DFT results

bare tungsten(110), reaction [S]* + Hf(NMe2)4 → NMe2* + [S]Hf(NMe2)3* (Hf(NMe2)4 = tetrakis(dimethylamido)hafnium) at a full inhibitor layer of benzenethiol (bound by PhSH → C6H5* + S* + ½ H2; 2.0 per nm²), 1.48 nm² supercell / rev-vdW-DF2//r²SCAN+rVV10 (remark: not checked against measurements) / reaction energy before product desorption, relative to the separated reactants -0.19 eV / reaction energy to the fully separated products, referenced to the separated reactants 3.16 eV
the reaction MoF6* + H* → MoF5* + HF* on Mo(110) / rev-vdW-DF2 (remark: this method puts whole depositions too far uphill; an adsorbed state has a lower form, perhaps behind a barrier) / energy of reaction with all species adsorbed separately -0.20 eV
amorphous-phase SiO2, reaction Si-O + H2O → Si-OH + H-O of one molecule with one Si-O bond, single typical site: bond length 1.63 Å, Si under attack with 4 O neighbors, departing O with 2 Si neighbors and a bond angle of 142° / r²SCAN on r²SCAN+rVV10 geometries (remark: the same calculation in r2SCAN+rVV10 missed its lab check on reaction energies; a learned potential made the glass) / ΔE_rxn (vs. free molecule + empty glass, negative = favourable) 0.52 eV
conversion of adsorbed Ti(NH)Br4 to adsorbed Ti(HBr)NBr3 on the N/Ti-terminated TiN(100) surface / optB88-vdW//rev-vdW-DF2 (remark: this method puts whole depositions too far uphill) / energy of reaction with all species adsorbed separately 1.41 eV
bare ruthenium(0001), reaction TiCl4 → TiCl3* + Cl* at a full inhibitor layer of aniline (bound by aniline → C6H6N* + ½ H2; 1.9 per nm²), less one molecule per cell,, 1.57 nm² supercell / optB88-vdW//r²SCAN+rVV10 (remark: not checked against measurements; other bonds change too) / reaction energy before product desorption, relative to the separated reactants -3.10 eV
BN* → B* + N* on Si-terminated TiSi2(111) in the C54 structure / optB88-vdW//rev-vdW-DF2 (remark: not checked against measurements; the surface itself rearranges) / energy of reaction with all species adsorbed separately -0.16 eV
Al(CH3)2 + RuF5 → Al(CH3)2F + RuF4 reaction with all species adsorbed on Al-terminated RuAl(100) / r²SCAN+rVV10//rev-vdW-DF2 (remark: this method puts whole depositions too far uphill) / energy of reaction with all species adsorbed separately -2.81 eV
bare copper(111), reaction RuCp2 → C10H9Ru* + H* (by C-H scission; RuCp2 = bis(cyclopentadienyl)ruthenium) at a full inhibitor layer of acetic acid (bound by AcOH → C2H3O2* + ½ H2; 6.7 per nm²), less one molecule per cell,, 1.48 nm² supercell / optB88-vdW//r²SCAN+rVV10 (remark: not checked against measurements; the inhibitors move aside, over an unknown barrier) / reaction energy before product desorption, relative to the separated reactants 1.75 eV
amorphous TiO2 with 4.1 OH per nm², reaction [C4H11O3P]* + Ru(tmm)(CO)3 → [C4H11O3P]Ru(tmm)(CO)2* + CO (Ru(tmm)(CO)3 = tricarbonyl(trimethylenemethane)ruthenium) at a full inhibitor layer of butylphosphonic acid (bound by BuPO3H2 + OH* → PC4H10O3* + H2O; 3.4 per nm²), 1.46 nm² cell / ωB97M-V//r²SCAN+rVV10 (remark: not checked against measurements; one patch of a glass that a learned potential made) / reaction energy before product desorption, relative to the separated reactants 0.37 eV
elementary step SiHI2* → SiHI* + I* on the Si-terminated (011) surface of PtSi (axes b < a < c) / optB88-vdW//rev-vdW-DF2 (remark: not checked against measurements) / energy of reaction with all species adsorbed separately -0.38 eV
CH3CH2C_ads → CH3CHC_ads + H_ads on silicon-terminated tetragonal MoSi2(112) / RPBE//rev-vdW-DF2 (remark: not checked against measurements; the surface itself rearranges) / energy of reaction with all species adsorbed separately 0.25 eV
unpassivated clean GaAs(110) surface, reaction Bi (adatom) + As (top layer) → Bi (top layer) + As (adatom) (an adatom's exchange into the top layer), 1.35 nm² surface cell / RPBE//r²SCAN+rVV10 (remark: not checked against measurements) / energy of reaction 0.79 eV
amorphous Al2O3 with 7.2 OH per nm², reaction O-H* + Si(nBu)(OH)3 → O-Si(nBu)(OH)2* + H2O (Si(nBu)(OH)3 = butyltrihydroxysilane), 1.11 nm² cell / r²SCAN+rVV10 (remark: not checked against measurements; one patch of a glass that a learned potential made; the slab has a lower form) / reaction energy before product desorption, relative to the separated reactants -1.56 eV / reaction energy to the fully separated products, referenced to the separated reactants -0.79 eV / gaseous product desorption energy 0.77 eV
the reaction CH2CCCH2CHC* + O* → CH2CCCHCHC* + OH* on Ir(211) / r²SCAN+rVV10//rev-vdW-DF2 (remark: not checked against measurements) / energy of reaction with all species adsorbed separately -0.10 eV
amorphous Si3N4 with 4.3 NH2 and 4.3 NH per nm², reaction Mo(CO)6 → Mo(CO)5* + CO at a full inhibitor layer of benzotriazole (bound by benzotriazole + NH2* → C6H4N3* + NH3; 3.4 per nm²), 1.16 nm² cell / HSE06-D3(BJ)//r²SCAN+rVV10 (remark: not checked against measurements; its edge-sharing tetrahedra may be unusually reactive; one patch of a glass that a learned potential made; the slab has a lower form) / reaction energy before product desorption, relative to the separated reactants 1.19 eV / reaction energy to the fully separated products, referenced to the separated reactants 1.32 eV
the reaction CH3N(CH3)CH2CHN(CH3)CH3* + O* → CH3N(CH3)CHCHN(CH3)CH3* + OH* on Co(0001) / r²SCAN+rVV10//rev-vdW-DF2 (remark: not checked against measurements) / energy of reaction with all species adsorbed separately -0.11 eV